crystal & symmetry & system & functional & result \\
\hline
GdRuSi & P4/nmm, no. 129 & (100)-oriented surface, 6.3 Å slab & DFT (r2SCAN) & E_vac − EF 3.65 eV \\
Ga3AlSb4 & P-4m2 & In substituting for Ga (site 1 of 2), 1 in 12 & DFT (r2SCAN) & ΔE_sub 0.10 eV \\